tetragonal TaFe3Sb2 in P-4m2 by r²SCAN => density 9.46 g/cm³, cohesive energy 4.45 eV/atom, states at Fermi level 0.521 per eV per atom
tetragonal CaCu2MgN2 in P-4m2 by r²SCAN => density 4.48 g/cm³, energy above competing phases 57 meV/atom, cohesive energy 4.06 eV/atom
K2AgVSe4 in Fddd, no spin by r2SCAN+rVV10 => density 4.10 g/cm³, cohesive energy 3.58 eV/atom
LaIrSe3 in Pnma by r2SCAN+rVV10 => density 8.54 g/cm³, energy above competing phases 19 meV/atom, cohesive energy 5.33 eV/atom